Simulation summary

crystal, space group, system, theory, calculated energy gap [eV]
MgZr3Pt2PdAl2, Amm2, "(010) surface, 6.2 Å film", GGA-PBEsol, 0.0
Ni4Au3, I4/mmm, -, BEEF-vdW, 0.0